[DFT (r2SCAN)] rhombohedral Cs5K2Pb8 (space group R-3m): density = 5.63 g/cm³, energy above competing phases = 45 meV/atom, cohesive energy = 2.18 eV/atom, states at Fermi level = 0.43 per eV per atom